DFT results

r2SCAN predicts that YPd2Cu6Au4 (space group Immm) has a density of 12.47 g/cm³, an energy above competing phases of 12 meV/atom, a cohesive energy of 4.09 eV/atom and a states at Fermi level of 0.33 per eV per atom.

r2SCAN predicts that high-temperature clinoenstatite (MgSiO3) (space group C2/c) has a density of 3.10 g/cm³, an energy above competing phases of 7 meV/atom and a cohesive energy of 6.04 eV/atom. As measured, MgSiO3 (enstatite, orthorhombic, Pbca) has a density of 3.21 g/cm³.

r2SCAN gives MoPt2-type VPt2 a density of 16.79 g/cm³, an energy above competing phases of -40 meV/atom, a cohesive energy of 5.96 eV/atom and a states at Fermi level of 0.55 per eV per atom.

r2SCAN predicts that CaMg(CO3)2 (space group P-4n2) has a density of 2.53 g/cm³, an energy above competing phases of 66 meV/atom and a cohesive energy of 5.87 eV/atom. In the lab, CaMg(CO3)2 (dolomite, R-3) shows a density of 2.9 g/cm³ (specific gravity).

r2SCAN gives Zr2TaC2Sb2 (space group R-3m) a density of 7.95 g/cm³, an energy above competing phases of 86 meV/atom, a cohesive energy of 6.34 eV/atom and a states at Fermi level of 0.42 per eV per atom.

r2SCAN gives MgMnW3N5 (space group P3m1) a density of 11.70 g/cm³, an energy above competing phases of 85 meV/atom, a cohesive energy of 5.97 eV/atom and a states at Fermi level of 0.14 per eV per atom.

r²SCAN+rVV10 predicts that KHf20HTe8 (space group Pm) has a density of 9.88 g/cm³, an energy above competing phases of 43 meV/atom, a cohesive energy of 5.73 eV/atom and a states at Fermi level of 0.51 per eV per atom.

r2SCAN predicts that SrNbO3 (space group Cmcm) has a density of 5.68 g/cm³, an energy above competing phases of 49 meV/atom, a cohesive energy of 6.40 eV/atom and a states at Fermi level of 0.25 per eV per atom.

r2SCAN gives ZrTi5N5 (space group Cm) a density of 5.58 g/cm³, an energy above competing phases of 36 meV/atom, a cohesive energy of 6.64 eV/atom and a states at Fermi level of 0.45 per eV per atom.

r²SCAN+rVV10 predicts that rock-salt YTe (space group Fm-3m) has a density of 6.22 g/cm³, an energy above competing phases of 35 meV/atom, a cohesive energy of 4.97 eV/atom and a states at Fermi level of 0.56 per eV per atom.

r2SCAN gives HfZr3Pd2 (space group Fd-3m) a density of 9.06 g/cm³, an energy above competing phases of 72 meV/atom, a cohesive energy of 5.70 eV/atom and a states at Fermi level of 1.15 per eV per atom.

r2SCAN gives SmCoGe2 (space group Cmcm) a density of 8.17 g/cm³.

r2SCAN gives Dy7As3Se6 (space group P-31m) a density of 7.02 g/cm³ and an energy above competing phases of 8 meV/atom.

r2SCAN gives Ho2AlGe2 (space group Immm) a density of 8.00 g/cm³, an energy above competing phases of 8 meV/atom and a states at Fermi level of 0.48 per eV per atom.

r²SCANh gives Zn15PbGe8Si8As32 (space group P-4) (NSP calculation) a density of 5.11 g/cm³.

r2SCAN predicts that LiLa3Mg2Ag3As6 (space group P1) has a density of 5.84 g/cm³, an energy above competing phases of 42 meV/atom, a cohesive energy of 3.82 eV/atom and a states at Fermi level of 0.36 per eV per atom.

r2SCAN predicts that Al2C (space group R-3m) has a density of 2.76 g/cm³, an energy above competing phases of 143 meV/atom, a cohesive energy of 4.96 eV/atom and a states at Fermi level of 0.16 per eV per atom.

HSEsol gives Mg15AlGe16CSb31 (space group P1) a density of 4.68 g/cm³.

r2SCAN gives CoNiGe (space group P63/mmc) a density of 9.05 g/cm³, an energy above competing phases of 44 meV/atom, a cohesive energy of 4.55 eV/atom and a states at Fermi level of 0.24 per eV per atom.

r2SCAN gives Sc2AuN (space group R-3m) a density of 7.91 g/cm³, an energy above competing phases of 187 meV/atom, a cohesive energy of 5.38 eV/atom and a states at Fermi level of 0.56 per eV per atom.

r2SCAN predicts that ThSiS4 (space group I4_1/amd) has a density of 4.32 g/cm³, an energy above competing phases of 48 meV/atom and a cohesive energy of 5.23 eV/atom.

r²SCAN+rVV10 gives HgAl2F6 (space group Fd-3m) a density of 5.32 g/cm³, an energy above competing phases of 83 meV/atom and a cohesive energy of 4.90 eV/atom.

r2SCAN gives Ag3Cr2O8 (space group P2_1/c) a density of 4.90 g/cm³, an energy above competing phases of 33 meV/atom and a cohesive energy of 4.13 eV/atom.

r2SCAN gives Fe2RuHg (space group P4_2/mcm) a density of 11.65 g/cm³, an energy above competing phases of 292 meV/atom, a cohesive energy of 3.73 eV/atom and a states at Fermi level of 0.76 per eV per atom.